Crystal & Space group & Case & Theory & Bulk modulus [GPa] \\
\hline
IrCuNi$_{2}$Al$_{4}$ & No. 166 & - & DFT (PBEsol) & 177 \\
VNb3C2N2 & P3m1 & - & MACE-MPA-0 (machine-learned potential) & 310 \\
Mg$_{3}$Y$_{3}$RhAgZn & No. 174 & - & PET-MAD-S 1.6 (machine-learned potential) & 59 \\
In2Al3AsBi4 & R3m & on the lattice of In2Al3AsSb4 & DFT (PBEsol) & 60 \\